| crystal | system | functional | remark | result |
|---|---|---|---|---|
| free-standing (101) slab of tetragonal (P42/nmc) Hf0.5Zr0.5O2 with 5 cation layers | layered order with alternate Hf and Zr planes, 3.6 × 3.6 × 5.2 Å reference cell for indices, 1×2 in-plane repeat, no surface passivation | r2SCAN+rVV10 | not checked against measurements | effective coordination number (ECoN) of cation layer 1 from the higher-vacuum-level surface 5.8; effective coordination number (ECoN) of cation layer 2 from the higher-vacuum-level surface 6.9; effective coordination number (ECoN) of cation layer 3 from the higher-vacuum-level surface 6.8; effective coordination number (ECoN) of cation layer 4 from the higher-vacuum-level surface 6.8; effective coordination number (ECoN) of cation layer 5 from the higher-vacuum-level surface 5.7 |
| free-standing (010) slab of polar orthorhombic (Pca21) ZrO2 with 6 cation layers | polar along c, each face carrying 1 NH in place of 1 O per 27 Å² | r2SCAN+rVV10 | not checked against measurements | effective coordination number (ECN) in cation layer 1 from the surface, top and bottom averaged 5.0; effective coordination number (ECN) in cation layer 2 from the surface, top and bottom averaged 6.0; effective coordination number (ECN) in cation layer 3 from the surface, top and bottom averaged 6.8 |
| substrate-free HfO2 film 6 cation layers thick, cut parallel to the (010) plane of the non-polar Pbcn crystal | bare slab, Miller indices for a 4.9 × 5.7 × 5.2 Å cell | r2SCAN+rVV10 | not checked against measurements | effective coordination number (ECN) in cation layer 1 from the surface, top and bottom averaged 4.8; effective coordination number (ECN) in cation layer 2 from the surface, top and bottom averaged 5.8; effective coordination number (ECN) in cation layer 3 from the surface, top and bottom averaged 5.9 |
| I41/amd TiO2 (anatase) as a freestanding (100) slab 8 cation layers thick | double-sided adsorption, 2 H2O per side per (2×1) cell of 72 Å² | r2SCAN+rVV10 | not checked against measurements | effective coordination number (ECN) in cation layer 1 from the surface, top and bottom averaged 5.0; effective coordination number (ECN) in cation layer 2 from the surface, top and bottom averaged 5.8; effective coordination number (ECN) in cation layer 3 from the surface, top and bottom averaged 5.9; effective coordination number (ECN) in cation layer 4 from the surface, top and bottom averaged 5.9 |
| a free-standing (100) film of 6 cation layers cut from θ (C2/m) Al2O3 | indexed on a 11.8 × 2.9 × 5.6 Å cell, at -2% biaxial strain, bare | r2SCAN+rVV10 | not checked against measurements | effective coordination number (ECN) in cation layer 1 from the surface, top and bottom averaged 4.5; effective coordination number (ECN) in cation layer 2 from the surface, top and bottom averaged 4.9; effective coordination number (ECN) in cation layer 3 from the surface, top and bottom averaged 4.9 |
| a free-standing (11-20) film of 5 cation layers cut from α (corundum, R-3c) Ga2O3 | indexed on a 5.0 × 5.0 × 13.4 Å cell, bare | r2SCAN+rVV10 | not checked against measurements | effective coordination number (ECN) in cation layer 1 from the surface, top and bottom averaged 4.3; effective coordination number (ECN) in cation layer 2 from the surface, top and bottom averaged 5.3; effective coordination number (ECN) in cation layer 3 from the surface, top and bottom averaged 5.7 |
| isolated GaN(11-20) slab of 10 cation planes built from the P6_3mc wurtzite phase | biaxial strain ε = +2%, bare surfaces | r2SCAN+rVV10 | not checked against measurements | effective coordination number (ECN) in cation layer 1 from the surface, top and bottom averaged 3.0; effective coordination number (ECN) in cation layer 2 from the surface, top and bottom averaged 4.0; effective coordination number (ECN) in cation layer 3 from the surface, top and bottom averaged 4.0; effective coordination number (ECN) in cation layer 4 from the surface, top and bottom averaged 4.0; effective coordination number (ECN) in cation layer 5 from the surface, top and bottom averaged 4.0 |
| a free-standing (101) film of 6 cation layers cut from rutile (P42/mnm) SnO2 | with 1 × (O replaced by 2 F) on each face per 27 Å² cell | r2SCAN+rVV10 | not checked against measurements | effective coordination number (ECN) in cation layer 1 from the surface, top and bottom averaged 5.3; effective coordination number (ECN) in cation layer 2 from the surface, top and bottom averaged 6.0; effective coordination number (ECN) in cation layer 3 from the surface, top and bottom averaged 6.0 |